SrPbSe2 (strontium lead selenide) in #166
functional: PET-OMat-S (machine-learned potential)
G_VRH: 25.48 GPa
isotropic Young's modulus in the Voigt–Reuss–Hill (VRH) scheme: 63.84 GPa
elastic stiffness coefficient c11: 73.52 GPa
elastic stiffness coefficient c12: 22.44 GPa
elastic stiffness coefficient c13: 31.94 GPa
elastic stiffness coefficient c33: 68.10 GPa

intermetallic Mg6ZrSn in #38
functional: r2SCAN
calculated bandgap: 0.00 eV

BaAl2PtSi (barium aluminum platinum silicide) in #107
functional: PBEsol
basal-plane ρλ: 12.80 10⁻¹⁶ Ω m²
ρλ product along [001]: 24.98 10⁻¹⁶ Ω m²
νH: 0.276
polycrystalline longitudinal elastic wave velocity vl: 4.680 km s⁻¹
transverse acoustic velocity vT in polycrystalline form: 2.605 km s⁻¹
ΘD (elastic): 315.4 K

AlB2N3 in #156, +2% biaxial strain parallel to (11-20)
functional: PBE0
calculated smallest direct gap: 6.178 eV

TiMoN2 (titanium molybdenum nitride) in #38, in the unit cell of WMoN2
functional: HISS
N(E) within ~0.2 eV of EF: 0.068 states/eV per atom

NaRhF6 in R-3, -1.6% biaxial strain in the (0001) plane
functional: SevenNet-0 (machine-learned potential)
remark: doubtful: it relaxed to a cell whose proportions differ from the given one's by over 8%
lowest optical-branch frequency at the BZ center (negative for an imaginary mode): 45.49 cm^-1

ordered Cs0.5K0.5BeBr3 in #8
functional: DD-RSH-CAM
calculated bandgap: 7.54 eV

MgGa5 in P-62m
functional: PBEsol
remark: doubtful
N(E) within ~0.2 eV of EF: 0.366 states/eV per atom